First-principles data

Experiment gives TiTe3O8 (winstanleyite, Ia-3) a density of 5.632 g/cm³ (calculated from cell, X-ray). TiTe$_{3}$O$_{8}$ (Ia-3) (no spin) was studied in hybrid DFT (HSE06), where its calculated min. direct gap equals 4.19 eV and its ρ$_{calc}$ equals 5.39 g/cc.
As measured, SnO2 (P42/mnm) has a band gap of 3.6 eV (rutile, single crystal) and a density of 6.992 g/cm³ (cassiterite, X-ray density). Within hybrid DFT (HSE06), rutile SnO2 (P42/mnm) is found to have a calculated min. direct gap of 2.93 eV, a ρ$_{calc}$ of 6.94 g/cc and an E$_{compound}$ − E$_{competing}$ phases of -458 meV per atom.